At the SevenNet-0 (machine-learned potential) level, BiYO2Cl2 [P4mm] (1/1 superlattice) shows a polycrystalline shear modulus in the Voigt-Reuss-Hill approximation of 28.64 GPa, an isotropic Young's modulus in the Voigt–Reuss–Hill (VRH) scheme of 74.35 GPa, a highest phonon frequency at q = 0 for the cell used in the calculation of 473.3 cm-1, a Poisson's ratio from the Hill-averaged bulk and shear moduli of 0.298, a polycrystalline longitudinal sound velocity of 4.037 km/s and a transverse acoustic velocity vT in polycrystalline form of 2.166 km/s.
At the PET-OMat-S (machine-learned potential) level, SnGe3Se2S2 [Pm] (1/1 superlattice) shows a polycrystalline shear modulus in the Voigt-Reuss-Hill approximation of 19.64 GPa, an isotropic Young's modulus in the Voigt–Reuss–Hill (VRH) scheme of 49.40 GPa, a highest phonon frequency at q = 0 for the cell used in the calculation of 222.0 cm-1, a Poisson's ratio from the Hill-averaged bulk and shear moduli of 0.258, a polycrystalline longitudinal sound velocity of 3.534 km/s and a transverse acoustic velocity vT in polycrystalline form of 2.019 km/s.
At the PET-OMat-S (machine-learned potential) level, Ga2AlInN2As2 [P3m1] (1 + 1 superlattice) shows a polycrystalline shear modulus in the Voigt-Reuss-Hill approximation of 30.34 GPa, an isotropic Young's modulus in the Voigt–Reuss–Hill (VRH) scheme of 80.29 GPa, an elastic tensor component C11 of 99.52 GPa, an elastic tensor component C12 of 51.99 GPa, an elastic tensor component C13 of 56.58 GPa and an elastic tensor component C33 of 176.3 GPa.
According to PET-OMat-S (machine-learned potential), Sn2CoCuMn2 [P-6m2] has a polycrystalline shear modulus in the Voigt-Reuss-Hill approximation of 14.30 GPa, an isotropic Young's modulus in the Voigt–Reuss–Hill (VRH) scheme of 40.86 GPa, an elastic tensor component C11 of 138.7 GPa, an elastic tensor component C12 of 135.4 GPa, an elastic tensor component C13 of 40.43 GPa and an elastic tensor component C33 of 161.3 GPa.
According to DFT-LDA, 1T-HfSe2 [P-3m1] has a polycrystalline shear modulus in the Voigt-Reuss-Hill approximation of 27.95 GPa, an isotropic Young's modulus in the Voigt–Reuss–Hill (VRH) scheme of 66.60 GPa, an elastic tensor component C11 of 122.5 GPa, an elastic tensor component C12 of 23.40 GPa, an elastic tensor component C13 of 7.44 GPa and an elastic tensor component C33 of 44.75 GPa.
According to SevenNet-l3i5 (machine-learned potential), HfGeO4 [Cmmm] has a polycrystalline shear modulus in the Voigt-Reuss-Hill approximation of 107.5 GPa, an isotropic Young's modulus in the Voigt–Reuss–Hill (VRH) scheme of 275.6 GPa, a highest phonon frequency at q = 0 for the cell used in the calculation of 757.6 cm-1, a Poisson's ratio from the Hill-averaged bulk and shear moduli of 0.282, a polycrystalline longitudinal sound velocity of 6.748 km/s and a transverse acoustic velocity vT in polycrystalline form of 3.721 km/s.
At the PET-OMat-S (machine-learned potential) level, Ni3SeS [R32] (2 + 2 superlattice) shows a polycrystalline shear modulus in the Voigt-Reuss-Hill approximation of 45.71 GPa, an isotropic Young's modulus in the Voigt–Reuss–Hill (VRH) scheme of 121.1 GPa, an elastic tensor component C11 of 195.4 GPa, an elastic tensor component C12 of 108.4 GPa, an elastic tensor component C13 of 66.18 GPa and an elastic tensor component C33 of 174.4 GPa.
According to EAM (force field), NiPdCoFe [R3m] has a polycrystalline shear modulus in the Voigt-Reuss-Hill approximation of 51.35 GPa, an isotropic Young's modulus in the Voigt–Reuss–Hill (VRH) scheme of 138.6 GPa, an elastic tensor component C11 of 247.7 GPa, an elastic tensor component C12 of 118.7 GPa, an elastic tensor component C13 of 95.83 GPa and an elastic tensor component C33 of 265.6 GPa.
According to PET-OMat-S (machine-learned potential), Li4GaBSb2 [R-3m] (1 + 1 superlattice) has a polycrystalline shear modulus in the Voigt-Reuss-Hill approximation of 12.71 GPa, an isotropic Young's modulus in the Voigt–Reuss–Hill (VRH) scheme of 34.27 GPa, a Poisson's ratio from the Hill-averaged bulk and shear moduli of 0.348, a polycrystalline longitudinal sound velocity of 3.593 km/s, a transverse acoustic velocity vT in polycrystalline form of 1.734 km/s and a Debye temperature derived from elastic moduli of 224.5 K.
At the PET-MAD-S 1.6+D3(BJ) (machine-learned potential) level, ZrHfS2Se2 [P3m1] (2/2 superlattice) shows a polycrystalline shear modulus in the Voigt-Reuss-Hill approximation of 22.23 GPa, an isotropic Young's modulus in the Voigt–Reuss–Hill (VRH) scheme of 54.94 GPa, an elastic tensor component C11 of 127.1 GPa, an elastic tensor component C12 of 24.35 GPa, an elastic tensor component C13 of 9.76 GPa and an elastic tensor component C33 of 34.02 GPa.
At the GFN1-xTB (tight binding) level, CuAu-ordered Ga2AsP [P-4m2] (1/1 superlattice) shows a polycrystalline shear modulus in the Voigt-Reuss-Hill approximation of 33.24 GPa, an isotropic Young's modulus in the Voigt–Reuss–Hill (VRH) scheme of 84.76 GPa, a Poisson's ratio from the Hill-averaged bulk and shear moduli of 0.275, an estimated Vickers hardness (empirical correlation) of 5.019 GPa, a polycrystalline longitudinal sound velocity of 4.935 km/s and a transverse acoustic velocity vT in polycrystalline form of 2.749 km/s.
At the Stillinger-Weber (force field) level, ZnCd3TeSSe2 [Pm] (1/1 superlattice) shows a polycrystalline shear modulus in the Voigt-Reuss-Hill approximation of 30.91 GPa, an isotropic Young's modulus in the Voigt–Reuss–Hill (VRH) scheme of 78.56 GPa and a highest phonon frequency at q = 0 for the cell used in the calculation of 406.9 cm-1.
According to PET-OMAD-S (machine-learned potential), PdPtSiGe [Pc] (2/2 superlattice) has a polycrystalline shear modulus in the Voigt-Reuss-Hill approximation of 52.80 GPa and an isotropic Young's modulus in the Voigt–Reuss–Hill (VRH) scheme of 142.4 GPa.
According to PET-OMat-S (machine-learned potential), Rb2Li2SeS [P21/m] (2 + 2 superlattice) has a polycrystalline shear modulus in the Voigt-Reuss-Hill approximation of 14.54 GPa, an isotropic Young's modulus in the Voigt–Reuss–Hill (VRH) scheme of 35.70 GPa, a Poisson's ratio from the Hill-averaged bulk and shear moduli of 0.228, a polycrystalline longitudinal sound velocity of 3.597 km/s, a transverse acoustic velocity vT in polycrystalline form of 2.136 km/s and a Debye temperature derived from elastic moduli of 238.7 K.
At the PET-OMat-S+D3(BJ) (machine-learned potential) level, SrH2 [Fm-3m] shows a polycrystalline shear modulus in the Voigt-Reuss-Hill approximation of 28.57 GPa, an isotropic Young's modulus in the Voigt–Reuss–Hill (VRH) scheme of 67.81 GPa, an elastic tensor component C11 of 73.98 GPa, an elastic tensor component C12 of 17.10 GPa, an elastic tensor component C44 of 28.66 GPa and a Poisson's ratio from the Hill-averaged bulk and shear moduli of 0.187.
At the PET-OMAD-S (machine-learned potential) level, IrPd [P4/mmm] (1 + 1 superlattice) shows a polycrystalline shear modulus in the Voigt-Reuss-Hill approximation of 126.8 GPa, an isotropic Young's modulus in the Voigt–Reuss–Hill (VRH) scheme of 330.0 GPa, a Poisson's ratio from the Hill-averaged bulk and shear moduli of 0.301, a polycrystalline longitudinal sound velocity of 5.050 km/s, a transverse acoustic velocity vT in polycrystalline form of 2.695 km/s and a Debye temperature derived from elastic moduli of 370.1 K.